DFT results

tetragonal BaTiO₃, (110) biaxial strain, ε = +3%; rigid-ion Morse (force field) (remark: doubtful); minimum optical phonon frequency ω_min at the Γ point (imaginary modes negative) 165.3 cm-1
TaTiN₂ (#187); PET-OMAD-S (machine-learned potential); elastic modulus C44 140.6 GPa; polycrystalline Poisson's ratio ν (Hill average) 0.238; polycrystalline longitudinal elastic wave velocity vl 6.964 km s⁻¹; transverse elastic wave velocity in the polycrystal 4.084 km s⁻¹; Debye temperature (elastic) 624.0 K
CdZnO₂ (#156), (0001) biaxial strain, ε = -2.25%; PET-OMAD-S+D3(BJ) (machine-learned potential); atomic volume 13 Å3/atom
MnFe₂Ge (#225); GGA-PBEsol (remark: not the ground state); density of states N(E) averaged over approximately EF ± 0.2 eV 1.023 states/eV per atom; mean Fermi velocity ⟨vF⟩ 1.393 10⁵ m/s; spin polarisation of the electronic states near the Fermi level 93.48 %; maximum local spin moment 2.453 μB